HSE03 gives the Pb$_{Sn}$ defect in trigonal Sc$_2$Pt$_3$Sn (No. 164) (on 1 of 6 sublattice sites) a near-Fermi-level density of states (DOS, window half-width ≈ 0.4 eV) of 0.403 states/eV per atom.

r2SCAN gives monoclinic Hf$_2$ZnSi (No. 11) a cell parameter a of 5.325 Å, a cell parameter along the b axis of 3.709 Å, a c-axis lattice parameter of 7.593 Å, a mass per unit volume of 10.60 g/cm^3, an average nearest-neighbor distance ⟨d$_{NN}$⟩ of 2.576 Å and a β (conventional cell) of 109.9 deg.

HSE06 predicts that the Bi$_{Si}$ defect (next to 5 Si, 4 Ta and 1 W) in monoclinic TaWSi$_4$ (No. 12) (on 1 of 24 sublattice sites) has a near-Fermi-level density of states (DOS, window half-width ≈ 0.4 eV) of 0.202 states/eV per atom.

r2SCAN+rVV10 gives tetragonal MgZnTe$_2$ (No. 122) a ΔE$_f$ of -0.76 eV atom⁻¹.

HSE06 predicts that the (110) surface plane of tetragonal TiW$_4$ (No. 87) (5.0-Å-thick slab) (remark: doubtful: it includes the strain energy of another functional's geometry) has a surface energy σ of 4.15 J m-2.

r2SCAN predicts that AgSn2Sb (R-3m) has a near-Fermi-level density of states (DOS, window half-width ≈ 0.2 eV) of 0.395 states/eV per atom and a mean Fermi velocity ⟨v$_F$⟩ of 10.05 10⁵ m/s.

BEEF-vdW predicts that the Al$_{In}$ defect (site 1 of 3) in monoclinic In$_3$Ga$_2$P$_5$ (No. 8) (on 1 of 9 sublattice sites) has a computed largest energy gap near the Fermi level of 0.909 eV and a computed highest occupied to lowest unoccupied eigenvalue gap of 0.909 eV.

r2SCAN+rVV10 gives cubic VMnRuZn (No. 216) (remark: doubtful) a computed VBM–CBM gap of 0.00 eV.